Computed values

When monoclinic BaRhIn (P21/c, monoclinic) is calculated with r2SCAN+rVV10, the area fraction of the dominant facet family in the Wulff shape is 26 %, the weighted surface energy of the Wulff shape is 0.82 J/m², the energy of formation of a 5 nm nanocrystal is -0.295 eV per atom and the sphericity Ψ of the equilibrium particle shape is 0.93. We ran DFT (r2SCAN) on rhombohedral Pb2Ti3O8 (R-3m, rhombohedral) and found that its area fraction of the dominant facet family in the Wulff shape is 78 %, its flatness of the Wulff construction is 6.7, its particle elongation (Gibbs–Wulff construction) is 1 and its energy of formation of a 5 nm nanocrystal is -2.625 eV per atom.